transition-state theory on optB88-vdW//r2SCAN+rVV10 gives the reaction [C3H4F3S]* + Hf(NMe2)4 → NMe2* + [C3H4F3S]Hf(NMe2)3 (Hf(NMe2)4 = tetrakis(dimethylamido)hafnium) at a full inhibitor layer of CF3C2H4SH (bound by CF3C2H4SH + OH* → C3H4SF3* + H2O; 3.3 per nm²) on amorphous HfO2 with 6.7 OH per nm² (1.19 nm² cell, gas at 10 Pa) (remark: not checked against measurements; from a constrained structure, not a true saddle; one patch of a glass that a learned potential made; with estimated vibrations) a log10 of the net rate per site in s⁻¹, ignoring competing reactions (150 °C) of -17.8, a log10 of the net rate per site in s⁻¹, ignoring competing reactions (250 °C) of -16.0 and a log10 of the net rate per site in s⁻¹, ignoring competing reactions (350 °C) of -14.7.